Computed values

Ir₂FeMg (Fm3̄m, #225), neutral vacant Fe site (Va(Fe)), 32-atom simulation cell
functional: PBEsol
density of states within about 0.4 eV of the Fermi energy: 0.715 states/eV per atom
spin polarisation in the vicinity of the Fermi level: 39.72 %
total spin moment m_s of the cell: 26.46 μB
largest local spin magnetic moment μ_spin: 3.054 μB

Rb2Cu2Mn2Te3S (C2)
functional: HSE06
remark: not the ground state
mean atomic volume: 28.4 A^3/atom

GaFe₈Hf₃ (Cm, #8), neutral Fe-on-Hf antisite defect (Fe(Hf)) (next to 12 Fe, 3 Ga and 1 Hf), 36-atom simulation cell, with respect to the elemental phases
functional: PBEsol
defect formation enthalpy ΔH_f: 2.00 eV

(110) IrTaSi surface (Pnma, #62), 6.5 Å thick
functional: HSE06
density of states within about 0.2 eV of the Fermi energy: 0.349 states/eV per atom

PtPdAgGa (P4mm), Pb substituting for Ga, 1 in 8
functional: r²SCAN
unit-cell edge length a: 2.956 Å
c-axis length: 7.160 Å
mean distance between the dopant and its 12 nearest neighbours: 2.816 Å
relative change in volume per atom: 2.353 %

La2AuAl6Ge4 (R-3m), (10-11) surface, 11.0 Å film
functional: r²SCAN
calculated energy band gap: 0.00 eV

Co2Pd3Ni3 (Cm)
functional: vdW-DF2
density of states within about 0.4 eV of the Fermi energy: 1.325 states/eV per atom
spin polarisation in the vicinity of the Fermi level: -61.42 %
largest local spin magnetic moment μ_spin: 1.784 μB

TiCrAgS₄ (I2₁2₁2₁, #24), neutral vacant Ag site (Va(Ag)), 28-atom simulation cell
functional: N12
remark: doubtful: the moment doesn't fit the electron count, so bands are partly filled on this k-mesh
total spin moment m_s of the cell: 11.15 μB
largest local spin magnetic moment μ_spin: 2.631 μB

RuZr₄ (P1̄, #2)
functional: PET-OMAD-S (machine-learned potential)
mean atomic volume: 19.9 A^3/atom

BiZnTi, (001) film, film thickness ca. 14 Å, Miller indices {001} in the underlying tetragonal lattice, As substitution at the outermost Bi positions
functional: PBEsol
mean nearest-neighbor separation: 2.729 Å
thickness excluding van der Waals radii: 10.31 Å
d_NN between a substituted site and the rest of the film: 2.703 Å

InPd₂Sb (P6̄m2, #187), Bi incorporated on the Sb sublattice (Bi(Sb)), substituted fraction x = 1/8
functional: rMS-RPBEl
ΔE_sub: 0.44 eV

Ga₃In₃Sc₂N₈ (Cm, #8), neutral vacant Ga site (Va(Ga)) (site 1 of 3), 32-atom simulation cell
functional: PBEsol
remark: doubtful: the cell, or its vacuum, may be too small for this result
total spin moment m_s of the cell: 1 μB
largest local spin magnetic moment μ_spin: 0.224 μB

NiMn₂O₈, sheet
functional: PBEsol+U
ionization potential (IP): 7.96 eV

Ga₄N₃P (R3m, #160)
functional: PBEsol
density of states within about 0.2 eV of the Fermi energy: 0.063 states/eV per atom

MoW₃Ta₃ (Cm, #8), Re incorporated on the W sublattice (Re(W)) (site 1 of 3), substituted fraction x = 1/12
functional: HSE06
ΔE_sub: -0.59 eV

Cd₃Mg₂Se₂Te₃ (I4̄m2, #119), Na incorporated on the Mg sublattice (Na(Mg)), substituted fraction x = 1/6
functional: r²SCAN
remark: doubtful
total spin moment m_s of the cell: 0.243 μB
largest local spin magnetic moment μ_spin: 0.045 μB